revPBE+D3(BJ) run on monoclinic indium gallium aluminum nitride InGaAl₂N₄ in Pm, substitutional Ge on the Ga site (Ge_Ga), sublattice concentration 1/4 (remark: doubtful: it includes the strain energy of another functional's geometry) finished: ΔE_sub = 1.8 eV
PW91 run on CsRbCl2 in P4/mmm, Te substituting for Cl, 1 in 16 (remark: doubtful: it includes the strain energy of another functional's geometry) finished: ΔE_sub = 3.9 eV
PET-OMat-S+D3(BJ) (machine-learned potential) run on rhombohedral BiSb₃SeTe₅ in R3m, substitutional Cl on the Se site (Cl_Se), sublattice concentration 1/4 finished: ΔE_sub = -0.7 eV
rev-vdW-DF2 run on ε-GaTe, substitutional Br on the Te site (Br_Te) (site 1 of 2), sublattice concentration 1/16 finished: ΔE_sub = 0.1 eV
GGA-PBEsol run on trigonal indium gallium nitride InGa₂N₃ in P3m1, substitutional Al on the Ga site (Al_Ga) (site 2 of 4), sublattice concentration 1/12 (remark: doubtful) finished: ΔE_sub = -1.7 eV
r²SCAN run on AlB2-type NbB2 in P6/mmm, Ti substituting for Nb, 1 in 8 finished: ΔE_sub = -1.2 eV
PBE+D3 run on CuAu-ordered Ga₂SbAs, substitutional In on the Ga site (In_Ga), sublattice concentration 1/16 (remark: doubtful: it includes the strain energy of another functional's geometry) finished: ΔE_sub = 0.2 eV
r²SCAN run on Y2PdNiBi2 in R3m, Co substituting for Ni, 1 in 4 finished: ΔE_sub = 1.1 eV
GGA-PBE run on trigonal palladium silicide Pd₂Si in P31m, substitutional Al on the Si site (Al_Si) (site 2 of 2), sublattice concentration 1/9 finished: ΔE_sub = 0.0 eV
LDA run on trigonal intermetallic Pt₂CuAl₂ in P3m1, substitutional Ru on the Pt site (Ru_Pt) (next to 5 Al, 3 Cu and 3 Pt), sublattice concentration 1/12 (remark: doubtful: it includes the strain energy of another functional's geometry) finished: ΔE_sub = 1.6 eV
r²SCAN run on Hf2Ta3NbC6 in P2/m, Pb substituting for Ta (site 1 of 2), 1 in 6 finished: ΔE_sub = 7.5 eV
GGA-PBEsol run on hexagonal VCa₃CAs₂ in P-6m2, substitutional Lu on the vanadium site (Lu_V), sublattice concentration 1/4 finished: ΔE_sub = -1.7 eV